First-principles data

According to DFT-r2SCAN, a C-for-O substitution next to a Sr-for-Hf substitution in monoclinic hafnia (P2$_{1}$/c, no. 14) (lowest-energy configuration for each charge state) (remark: not checked against measurements) has a relaxation volume (charge -1, Fermi level at the valence band top) of 17.8 Å³ and a relaxation volume (charge -1, Fermi level at the conduction band bottom) of 16.9 Å³.